{"formula": "intermetallic Y2AuAg", "sg": "Amm2", "xc": "r²SCAN", "density of states within about 0.2 eV of the Fermi energy [states/eV per atom]": 0.768, "mean Fermi velocity ⟨vF⟩ [10⁵ m/s]": 3.646}
{"formula": "intermetallic Sc2RuCd2", "sg": "I4/mmm", "xc": "BLYP", "remark": "doubtful: it relaxed to a cell whose proportions differ from the given one's by over 8%", "density of states within about 0.2 eV of the Fermi energy [states/eV per atom]": 0.516}